{"compound": "triclinic BiTiNbO6", "space_group": "P1", "system": "at 300 K", "method": "r2SCAN", "κL along a [W/mK]": 2.2, "lattice thermal conductivity along [010] [W/mK]": 2.0, "lattice thermal conductivity κl in the c direction [W/mK]": 2.8}
{"compound": "monoclinic Pt2SnS6", "space_group": "C2/m", "system": "at 300 K", "method": "r2SCAN+rVV10", "κL along a [W/mK]": 3.5, "lattice thermal conductivity along [010] [W/mK]": 58, "lattice thermal conductivity κl in the c direction [W/mK]": 29}
{"compound": "raspite (PbWO4)", "space_group": "P21/c", "system": "at 600 K", "method": "r2SCAN", "phononic part of the thermal conductivity [W/mK]": 0.90, "isotopically pure κph [W/mK]": 0.90, "lattice thermal conductivity κL for 100 nm grains [W/mK]": 0.87, "lattice contribution to the thermal diffusivity [mm²/s]": 0.36, "isochoric heat capacity per unit volume [MJ/(m³ K)]": 2.53, "specific-heat-weighted anharmonic phonon linewidth in percent of frequency": 7.9}
{"compound": "triclinic BaZnP2O7", "space_group": "P-1", "system": "at 300 K", "method": "r2SCAN", "κL along a [W/mK]": 2.1, "lattice thermal conductivity along [010] [W/mK]": 1.1, "lattice thermal conductivity κl in the c direction [W/mK]": 1.6}
{"compound": "trigonal BaSr2Te3", "space_group": "P-3m1", "system": "at 600 K", "method": "r2SCAN+rVV10", "κL along a [W/mK]": 3.1, "lattice thermal conductivity along [010] [W/mK]": 3.1, "lattice thermal conductivity κl in the c direction [W/mK]": 3.1}
{"compound": "alpha-NaMnO2", "system": "at 600 K", "method": "r2SCAN+U", "κL along a [W/mK]": 3.6, "lattice thermal conductivity along [010] [W/mK]": 13, "lattice thermal conductivity κl in the c direction [W/mK]": 2.9}
{"compound": "orthorhombic Zr2O(AsO4)2", "space_group": "Cmce", "system": "at 600 K", "method": "r2SCAN", "phononic part of the thermal conductivity [W/mK]": 2.0, "isotopically pure κph [W/mK]": 2.0, "lattice thermal conductivity κL for 100 nm grains [W/mK]": 1.9, "lattice contribution to the thermal diffusivity [mm²/s]": 0.76, "isochoric heat capacity per unit volume [MJ/(m³ K)]": 2.59, "specific-heat-weighted anharmonic phonon linewidth in percent of frequency": 6.7}
{"compound": "hexagonal Ba3Fe2RhO9", "space_group": "P63mc", "system": "at 300 K", "method": "r2SCAN+U", "phononic part of the thermal conductivity [W/mK]": 3.0, "isotopically pure κph [W/mK]": 3.0, "lattice thermal conductivity κL for 100 nm grains [W/mK]": 2.3, "lattice contribution to the thermal diffusivity [mm²/s]": 1.2, "isochoric heat capacity per unit volume [MJ/(m³ K)]": 2.56, "specific-heat-weighted anharmonic phonon linewidth in percent of frequency": 2.5}
{"compound": "tetragonal RbMnP", "space_group": "P4/nmm", "system": "at 600 K", "method": "r2SCAN+rVV10", "κL along a [W/mK]": 3.6, "lattice thermal conductivity along [010] [W/mK]": 3.6, "lattice thermal conductivity κl in the c direction [W/mK]": 0.83}
{"compound": "tetragonal BaAl4As2O12", "space_group": "I4/m", "system": "at 300 K", "method": "r2SCAN", "κL along a [W/mK]": 11, "lattice thermal conductivity along [010] [W/mK]": 11, "lattice thermal conductivity κl in the c direction [W/mK]": 15}
{"compound": "tetragonal BaAl2S4", "space_group": "I422", "system": "at 300 K", "method": "r2SCAN+rVV10", "phononic part of the thermal conductivity [W/mK]": 5.0, "isotopically pure κph [W/mK]": 5.0, "lattice thermal conductivity κL for 100 nm grains [W/mK]": 3.8, "lattice contribution to the thermal diffusivity [mm²/s]": 3.5, "isochoric heat capacity per unit volume [MJ/(m³ K)]": 1.42, "specific-heat-weighted anharmonic phonon linewidth in percent of frequency": 1.5}
{"compound": "rhombohedral NiMnF6", "space_group": "R-3", "system": "at 600 K", "method": "r2SCAN+U", "κL along a [W/mK]": 4.0, "lattice thermal conductivity along [010] [W/mK]": 4.0, "lattice thermal conductivity κl in the c direction [W/mK]": 5.4}
{"compound": "orthorhombic MgGaF5", "space_group": "P212121", "system": "at 600 K", "method": "r2SCAN", "κL along a [W/mK]": 2.5, "lattice thermal conductivity along [010] [W/mK]": 2.7, "lattice thermal conductivity κl in the c direction [W/mK]": 1.7}
{"compound": "rhombohedral Ba3Rh2O9", "space_group": "R-3c", "system": "at 300 K", "method": "r2SCAN", "κL along a [W/mK]": 2.4, "lattice thermal conductivity along [010] [W/mK]": 2.4, "lattice thermal conductivity κl in the c direction [W/mK]": 2.1}
{"compound": "tetragonal ordered CuIn0.5Al0.5S2", "space_group": "I-42m", "system": "at 300 K", "method": "r2SCAN", "phononic part of the thermal conductivity [W/mK]": 6.7, "isotopically pure κph [W/mK]": 6.8, "lattice thermal conductivity κL for 100 nm grains [W/mK]": 2.6, "lattice contribution to the thermal diffusivity [mm²/s]": 3.6, "isochoric heat capacity per unit volume [MJ/(m³ K)]": 1.88, "specific-heat-weighted anharmonic phonon linewidth in percent of frequency": 2.9}
{"compound": "monoclinic SnTaO3", "space_group": "C2", "system": "at 600 K", "method": "r2SCAN", "κL along a [W/mK]": 2.0, "lattice thermal conductivity along [010] [W/mK]": 2.0, "lattice thermal conductivity κl in the c direction [W/mK]": 1.3}
{"compound": "TmAgSe2", "space_group": "P212121", "system": "at 300 K", "method": "r2SCAN", "phononic part of the thermal conductivity [W/mK]": 0.86, "isotopically pure κph [W/mK]": 0.86, "lattice thermal conductivity κL for 100 nm grains [W/mK]": 0.66, "lattice contribution to the thermal diffusivity [mm²/s]": 0.51, "isochoric heat capacity per unit volume [MJ/(m³ K)]": 1.67, "specific-heat-weighted anharmonic phonon linewidth in percent of frequency": 5.6}
{"compound": "rhombohedral Mo2O3", "space_group": "R-3c", "system": "at 600 K", "method": "r2SCAN+U", "κL along a [W/mK]": 11, "lattice thermal conductivity along [010] [W/mK]": 11, "lattice thermal conductivity κl in the c direction [W/mK]": 18}
{"compound": "rhombohedral BaNi2(PO4)2", "space_group": "R-3", "system": "at 600 K", "method": "r2SCAN+U", "κL along a [W/mK]": 3.2, "lattice thermal conductivity along [010] [W/mK]": 3.2, "lattice thermal conductivity κl in the c direction [W/mK]": 1.5}
{"compound": "Mg3BiSb", "space_group": "P3m1", "system": "at 300 K", "method": "r2SCAN+rVV10", "phononic part of the thermal conductivity [W/mK]": 1.3, "isotopically pure κph [W/mK]": 1.3, "lattice thermal conductivity κL for 100 nm grains [W/mK]": 1.0, "lattice contribution to the thermal diffusivity [mm²/s]": 0.86, "isochoric heat capacity per unit volume [MJ/(m³ K)]": 1.47, "specific-heat-weighted anharmonic phonon linewidth in percent of frequency": 7.9}
{"compound": "atacamite Cu2(OH)3Cl", "system": "at 300 K", "method": "r2SCAN", "κL along a [W/mK]": 5.1, "lattice thermal conductivity along [010] [W/mK]": 3.8, "lattice thermal conductivity κl in the c direction [W/mK]": 3.0}
{"compound": "rhombohedral FeIn(BO3)2", "space_group": "R-3", "system": "at 600 K", "method": "r2SCAN+U", "phononic part of the thermal conductivity [W/mK]": 6.7, "isotopically pure κph [W/mK]": 6.8, "lattice thermal conductivity κL for 100 nm grains [W/mK]": 4.8, "lattice contribution to the thermal diffusivity [mm²/s]": 1.8, "isochoric heat capacity per unit volume [MJ/(m³ K)]": 3.60, "specific-heat-weighted anharmonic phonon linewidth in percent of frequency": 2.4}
{"compound": "tetragonal Li2RuF6", "space_group": "P42/mnm", "system": "at 300 K", "method": "r2SCAN", "κL along a [W/mK]": 3.2, "lattice thermal conductivity along [010] [W/mK]": 3.2, "lattice thermal conductivity κl in the c direction [W/mK]": 2.7}
{"compound": "orthorhombic NaCaAsO4", "space_group": "Pnma", "system": "at 600 K", "method": "r2SCAN", "κL along a [W/mK]": 1.8, "lattice thermal conductivity along [010] [W/mK]": 2.2, "lattice thermal conductivity κl in the c direction [W/mK]": 2.0}